Calculated properties

Calculations on a pair made of a barium dopant on a hafnium site and a tantalum dopant on a hafnium site in baddeleyite-type HfO2 with PBE0 yield a pair binding energy for Ba_Hf²⁻ + Ta_Hf⁺ ⇌ (Ba_Hf–Ta_Hf)⁻ (positive = bound) of 0.66 eV, a pair binding energy for Ba_Hf²⁻ + Ta_Hf⁰ ⇌ (Ba_Hf–Ta_Hf)²⁻ (positive = bound) of 0.24 eV and a pair binding energy for Ba_Hf²⁻ + Ta_Hf⁻ ⇌ (Ba_Hf–Ta_Hf)³⁻ (positive = bound) of -0.21 eV. With HSE06, we obtain for a pair made of a gallium-on-zinc antisite defect and a silicon dopant on a gallium site in ZnGaInO4 (space group P2/m) (long-range-ordered alloy) a pair binding energy for Fermi level at the valence band maximum (positive = bound) of -0.26 eV, a pair binding energy for Fermi level in the middle of the gap (positive = bound) of -0.26 eV, a pair binding energy for Fermi level at the conduction band minimum (positive = bound) of -0.26 eV and a pair binding energy for neutral pair from neutral constituents (positive = bound) of -0.26 eV. With HSE06, we obtain for a pair made of a silicon dopant on an aluminum site and an aluminum vacancy defect in theta-Al2O3 (remark: v_Al(-3) may not be converged) a pair binding energy for Si_Al⁺ + Vac_Al³⁻ ⇌ (Si_Al–Vac_Al)²⁻ (positive = bound) of 1.48 eV. With PBE0, we obtain for a pair made of a phosphorus dopant on a germanium site and an oxygen vacancy defect in hexagonal GeO2 (remark: the host may rearrange around P_Ge(-1)) a pair binding energy for P_Ge⁻ + Vac_O⁰ ⇌ (P_Ge–Vac_O)⁻ (positive = bound) of 0.03 eV. Calculations on a pair made of a carbon dopant on an oxygen site and a lithium dopant on a gallium site in monoclinic Ga2O3 with PBE0 yield a pair binding energy for C_O⁴⁺ + Li_Ga²⁻ ⇌ (C_O–Li_Ga)²⁺ (positive = bound) of 4.55 eV. With HSE06, we obtain for a pair made of a zinc dopant on a tin site and a zinc dopant on a tin site in rutile SnO2 (space group P42/mnm) (remark: the host may rearrange around Zn_Sn–Zn_Sn(-1)) a pair binding energy for Zn_Sn⁻ + Zn_Sn⁰ ⇌ (Zn_Sn–Zn_Sn)⁻ (positive = bound) of 1.68 eV. With HSE06, we obtain for Ge on Ga's site next to Sn on Ga's site in wurtzite GaN (space group P63mc) a pair binding energy for Fermi level at the valence band maximum (positive = bound) of -0.46 eV, a pair binding energy for Fermi level in the middle of the gap (positive = bound) of -0.46 eV, a pair binding energy for Fermi level at the conduction band minimum (positive = bound) of -0.46 eV and a pair binding energy for neutral pair from neutral constituents (positive = bound) of -0.46 eV. With PBE0, we obtain for C on O's site next to S on O's site in alpha-quartz SiO2 (space group P3221) (remark: C_O–S_O(-2) has rearranged away from the named sites) a pair binding energy for C_O²⁻ + S_O⁰ ⇌ (C_O–S_O)²⁻ (positive = bound) of 1.49 eV. Calculations on a pair made of an oxygen dopant on a nitrogen site and an interstitial hydrogen atom in beta-Si3N4 with r2SCAN yield a pair binding energy for O_N⁺ + H_i⁺ ⇌ (O_N–H_i)²⁺ (positive = bound) of -0.86 eV. Calculations on a vacancy of Zr next to interstitial H in monoclinic ZrO2 (space group P21/c) with HSE06 (remark: v_Zr can rearrange into a lower defect) yield a pair binding energy for Vac_Zr⁴⁻ + H_i⁺ ⇌ (Vac_Zr–H_i)³⁻ (positive = bound) of 2.30 eV. With HSE06, we obtain for a pair made of a hafnium dopant on an aluminum site and a lanthanum vacancy defect in rhombohedral perovskite AlLaO3 (remark: the host may rearrange around Hf_Al–v_La(0)) a pair binding energy for neutral pair from neutral constituents (positive = bound) of 5.48 eV. With r2SCAN, we obtain for Mg on Si's site next to N on C's site in 4H-SiC (space group P63mc) a pair binding energy for Mg_Si⁰ + N_C⁺ ⇌ (Mg_Si–N_C)⁺ (positive = bound) of 1.16 eV, a pair binding energy for Mg_Si⁻ + N_C⁺ ⇌ (Mg_Si–N_C)⁰ (positive = bound) of 1.56 eV and a pair binding energy for Mg_Si²⁻ + N_C⁺ ⇌ (Mg_Si–N_C)⁻ (positive = bound) of 2.02 eV.